Simulation summary

DFT-r2SCAN gives an Si-site B substitution at the coincidence interface joining tetragonal MoSi2(110) to TiN(001) (one solute atom per 1.06 nm², matched at 6:12 surface cells, rotated by 1.7°, TiN strained by 2.7% and -3.8%) (remark: not checked against measurements; an idealized interface, with no sites tried inside the TiN) a free-surface segregation energy from a substitutional site in bulk MoSi2 (negative if bound) (solute on the MoSi2 fracture surface) of -0.38 eV.